Computed values

Calculations on ZnIr3Y2 (R-3m) with r2SCAN meta-GGA yield a D(EF) of 0.64 per eV per atom.
Calculations on ZnRu3 (P-6m2) with r2SCAN meta-GGA yield a D(EF) of 0.50 per eV per atom.
With r2SCAN meta-GGA, we obtain for AlZr4N3 (P63/mmc) a D(EF) of 0.24 per eV per atom.
Calculations on Ti3PS3 (I4132) with r2SCAN meta-GGA yield a D(EF) of 0.30 per eV per atom.
With r2SCAN meta-GGA, we obtain for InPt6Nb (P4/mmm) a D(EF) of 0.15 per eV per atom.
With r2SCAN meta-GGA, we obtain for PdNb2Se5 (C2/m) a D(EF) of 0.30 per eV per atom.
Calculations on Zn6Ca2Si3 (P-62m) with r2SCAN meta-GGA yield a D(EF) of 0.19 per eV per atom.
With r2SCAN meta-GGA, we obtain for Al11RuY (C2/m) a D(EF) of 0.37 per eV per atom.
Calculations on InAu4Mg3 (P4/mmm) with r2SCAN meta-GGA yield a D(EF) of 0.25 per eV per atom.
With r2SCAN meta-GGA, we obtain for Ag2CoLa5 (Pbam) a D(EF) of 1.14 per eV per atom.
With r2SCAN meta-GGA, we obtain for Ga6Co5 (Immm) a D(EF) of 0.40 per eV per atom.
With r2SCAN meta-GGA, we obtain for Ni6Sc2C (P4/mmm) a D(EF) of 0.64 per eV per atom.
With r2SCAN meta-GGA, we obtain for InAu2Dy2 (P4/mbm) a D(EF) of 0.62 per eV per atom.
Calculations on CuHf2Ge4 (Cmcm) with r2SCAN meta-GGA yield a D(EF) of 0.26 per eV per atom.
Calculations on Au4Pd2Sr (I4/mmm) with r2SCAN meta-GGA yield a D(EF) of 0.33 per eV per atom.
Calculations on CoYSi2 (Cmcm) with r2SCAN meta-GGA yield a D(EF) of 0.44 per eV per atom.
Calculations on In3Pt7 (C2/m) with r2SCAN meta-GGA yield a D(EF) of 0.51 per eV per atom.
Calculations on SrZn2AlGe (I4mm) with r2SCAN meta-GGA yield a D(EF) of 0.23 per eV per atom.
Calculations on Ba2ZnGaN (P21/m) with r2SCAN+rVV10 yield a D(EF) of 0.42 per eV per atom.
Calculations on Ti3Pd (Pm-3n) with r2SCAN meta-GGA yield a D(EF) of 0.86 per eV per atom.
With r2SCAN+rVV10, we obtain for ScPSe3 (R-3) a D(EF) of 0.40 per eV per atom.
With r2SCAN meta-GGA, we obtain for LiPdPb (P63/mmc) a D(EF) of 0.33 per eV per atom.
Calculations on Ni2Mg3Ge3 (Cmcm) with r2SCAN meta-GGA yield a D(EF) of 0.34 per eV per atom.
Calculations on La2RhPt7P (Amm2) with r2SCAN meta-GGA yield a D(EF) of 0.42 per eV per atom.
With r2SCAN meta-GGA, we obtain for RhNi3Y2As4 (P-4m2) a D(EF) of 0.41 per eV per atom.
With r2SCAN meta-GGA, we obtain for NbPd2Al3 (P4/mmm) a D(EF) of 0.28 per eV per atom.
With r2SCAN meta-GGA, we obtain for InVCo2 (P4/mmm) a D(EF) of 0.50 per eV per atom.
With r2SCAN meta-GGA, we obtain for GdY2Mg3ZnTl2 (Amm2) a D(EF) of 0.38 per eV per atom.
Calculations on ordered Mg0.5Zn0.5 (Cmcm) with r2SCAN meta-GGA yield a D(EF) of 0.28 per eV per atom.
Calculations on PbZn2As2 (P-3m1) with r2SCAN meta-GGA yield a D(EF) of 0.052 per eV per atom.
Calculations on PtSrSi3 (I4mm) with r2SCAN meta-GGA yield a D(EF) of 0.29 per eV per atom.
With r2SCAN+rVV10, we obtain for Ti5MnTe10 (P-1) a D(EF) of 0.51 per eV per atom.